Calculated properties

Compound & Symmetry & System & Theory & Result & experiment \\
\hline
Cs2H2FI3 & Fmm2 & - & HSE & calculated band gap 4.38 eV & - \\
RuO2 (ruthenia) & P42/mnm & - & GGA-PBEsol & resistivity times mean free path, ρλ (along c) 11.07 10⁻¹⁶ Ω m² & - \\
Ba2Ta2O7 (barium tantalum oxide) & C2/m & - & GGA-PBEsol & formation energy -2.97 eV per atom & - \\
Al2InB2As5 & R3m & +2.25% shear strain between [11-20] and [0001] & r2SCAN+D3(BJ) & energy relative to the unstrained cell 1.314 meV/atom; shear stress 0.938 GPa & - \\
Sn2PbSi5 & P-42m & -2.25% uniaxial strain along [001], other dimensions held & vdW-DF3-opt1 & density of states within about 0.2 eV of the Fermi level 0.024 states/eV per atom; energy relative to the unstrained cell 4.271 meV/atom; uniaxial stress, positive in tension -2.256 GPa & - \\
AlInSe2 (aluminum indium selenide) & P4/mmm & - & r²SCAN & volume 22.9 Å³ per atom & - \\
SrCaRh2Ge2 (strontium calcium rhodium germanide) & P4mm & - & MS1 & calculated band gap 0.00 eV & - \\
MgO (magnesium monoxide) & R3m & - & MACE-MPA-0 (machine-learned potential) & formation energy -2.76 eV per atom & MgO (Fm-3m): formation enthalpy -603 kJ/mol (from combustion enthalpy of the element) \\